Calculated properties

| crystal | space group | system | functional | remark | result |
|---|---|---|---|---|---|
| nitrided SiO₂ layer on (110)-oriented Si | - | Si atom (bonded to 1 O at 1.64 Å and 3 Si at 2.35 to 2.38 Å; bonded to the added O; 1.1 Å into the Si from the interface) at an N dangling bond (backed by two Si) with O in place of the N (charge 0; 0.1 Å into the amorphous SiO2 from the interface) in a stack | HSE06 ΔSCF | atoms' shifts narrowly missed their lab check; one small model of the interface; the frozen core made Si's shifts 12% too large in test molecules | Si 2p CLS vs. the average BE inside defect-free Si 0.75 eV |
| 4H-SiC | #186 | S_C-V_Si associate, 4H polytype, charge -2, on the Si site with 4 C at 1.88 to 1.89 Å and the C site with 4 Si at 1.88 to 1.90 Å, atom: Si with 3 C at 1.84 to 1.87 Å and 1 S at 2.19 Å, 2.2 Å from the defect | r2SCAN ΔSCF | such values missed their lab check; the frozen core may make Si's shifts 10 to 20% too large | silicon 2p core-electron binding energy minus its value at the same site in the defect-free lattice -0.36 eV; Si 2p core-level binding energy shift relative to the average over Si sites in the perfect crystal -0.34 eV; initial-state contribution to the Si 2p core-level shift relative to the same site in the perfect crystal -0.22 eV; ΔEB(Si 2p) due to final-state effects (vs. the same site in the pristine host) -0.14 eV |
| SiO₂ on (11-20) 4H-SiC | - | Si atom (bonded to 3 O at 1.59 to 1.63 Å and 1 Si at 2.39 Å; 1.1 Å from the defect's centre; 4.2 Å into the amorphous SiO2 from the interface) at an O vacancy (charge 0; 3.1 Å into the amorphous SiO2 from the interface) in a stack | r2SCAN ΔSCF on HSE06 geometries | atoms' shifts narrowly missed their lab check; one small model of the interface; the frozen core made Si's shifts 12% too large in test molecules; includes this model's interface dipole | Si 2p core-level shift relative to the mean binding energy inside defect-free 4H-SiC 1.75 eV |
| amorphous Hf0.5Zr0.5O2 on amorphous SiO2 | - | Si atom (bonded to 3 O at 1.66 to 1.70 Å and 1 Zr at 2.88 Å; 1.4 Å from the defect's centre; 0.9 Å into the amorphous SiO2 from the interface) at an O vacancy (charge 0; 0.3 Å into the amorphous Hf0.5Zr0.5O2 from the interface) in a stack | r2SCAN ΔSCF on HSE06 geometries | atoms' shifts narrowly missed their lab check; one small model of the interface; the frozen core made Si's shifts 12% too large in test molecules | Si 2p core-level shift relative to the same atom in the defect-free structure -1.44 eV |
| Si₄O₅N₂/Si(001) stack | - | Si atom (bonded to 1 O at 1.61 Å, 1 H at 1.80 Å and 2 Si at 2.35 to 2.39 Å; 2.0 Å from the defect's centre; 1.0 Å into the Si from the interface) at a regular Si-Si bond with added F (charge +1; 0.9 Å into the Si from the interface) in a stack | HSE06 ΔSCF | atoms' shifts narrowly missed their lab check; one small model of the interface; the frozen core made Si's shifts 12% too large in test molecules | Si 2p CLS vs. the average BE inside defect-free Si 2.61 eV |
| SiO2 on Si0.75Ge0.25(110) strained to Si | - | Si atom (bonded to 3 O at 1.62 to 1.63 Å and 1 Si at 2.55 Å; 1.3 Å from the defect's centre; 5.3 Å into the amorphous SiO2 from the other interface) at an O vacancy (charge 0; 5.5 Å into the amorphous SiO2 from the interface) in a stack | PBEsol ΔSCF on HSE06 geometries | atoms' shifts narrowly missed their lab check; one small model of the interface; a final state kept from drawing electrons into an empty level; the frozen core made Si's shifts 12% too large in test molecules | Si 2p core-level shift relative to the same atom in the defect-free structure -0.52 eV; initial-state contribution to the Si 2p core-level shift relative to the same atom without the defect 0.04 eV; final-state contribution to the Si 2p core-level shift relative to the same atom without the defect -0.56 eV |
| a-HfO₂ on a-SiO₂ | - | Si atom (bonded to 1 H at 1.45 Å and 3 O at 1.63 to 1.64 Å; bonded to the added H; 0.6 Å into the amorphous SiO2 from the interface) at interstitial H (charge -1; 1.5 Å into the amorphous SiO2 from the interface) in a stack | PBEsol ΔSCF on HSE06 geometries | atoms' shifts narrowly missed their lab check; one small model of the interface; the frozen core made Si's shifts 12% too large in test molecules | Si 2p binding energy shift relative to the average inside the defect-free amorphous SiO₂ -1.61 eV; initial-state Si 2p CLS vs. the mean line of the defect-free a-SiO₂ interior -1.11 eV; total minus initial-state Si 2p BE shift, both measured from the mean line inside the amorphous SiO₂ with the defect absent -0.50 eV |
| HfO2/SiO2 on Si(110) | - | Si atom (bonded to 4 O at 1.60 to 1.73 Å; 2.3 Å from the defect's centre; 1.1 Å into the amorphous SiO2 from the Si/SiO2 interface at the channel's lower face) at interstitial H (charge +1; 1.5 Å into the amorphous SiO2 from the Si/SiO2 interface at the channel's lower face) in a stack | r2SCAN ΔSCF on HSE06 geometries | atoms' shifts narrowly missed their lab check; one small model of the interface; the frozen core made Si's shifts 12% too large in test molecules; includes this model's interface dipole | Si 2p CLS vs. the average BE inside defect-free Si 4.48 eV |